First-principles data

compound & symmetry & case & functional & remark & near-Fermi-level density of states (DOS, window half-width ≈ 0.4 eV) [states/eV per atom] \\
\hline
AlPd₃Sc₂ & #164 & neutral Pd vacancy (V_Pd) (next to 1 Al, 6 Pd and 7 Sc), supercell size: 48 atoms & r²SCAN & - & 0.544 \\
NiRuY₂ & #225 & neutral Ru vacancy (V_Ru), supercell size: 32 atoms & mBEEF & - & 0.585 \\
Pb₅Sn₇Au₂Ni₆ & #6 & - & HSE06 & - & 0.344 \\
AgPd₃La₂P₄ & #21 & substitutional Au impurity at the Pd site (Au_Pd) (4-fold site), site fraction 1/9 & r2SCAN+SOC & - & 0.316 \\
In₂Au & #157 & substitutional Ag impurity at the Au site (Ag_Au) (site 1 of 2), site fraction 1/9 & r²SCAN & - & 0.404 \\
In₇Y & #225 & substitutional Cd impurity at the In site (Cd_In) (next to 10 In and 2 Y), site fraction 1/28 & r2SCAN+SOC & - & 0.461 \\
Al₂ScSi & #123 & - & LDA & - & 0.401 \\
Ga₂Zn₂Y & #139 & substitutional La impurity at the Y site (La_Y), 11.1% La doping & r²SCAN & doubtful: differences from other cells or methods may come from unequal k-meshes, smearings or other settings & 0.254 \\
MoHf₃C₄ & #2 & substitutional Si impurity at the C site (Si_C) (next to 5 Hf and 1 Mo), site fraction 1/16 & PBEsol & - & 0.336 \\
silver indium selenide & #166 & substitutional As impurity at the Ag site (As_Ag), site fraction 1/13 & PBEsol & - & 0.252 \\
monoclinic Nb₆C₅ & - & substitutional Pb impurity at the Nb site (Pb_Nb) (site 2 of 2), site fraction 1/18 & r2SCAN+SOC & - & 0.347 \\
CuNiHfMg & #216 & substitutional Cd impurity at the Cu site (Cd_Cu), site fraction 1/8 & mBEEF & - & 0.631 \\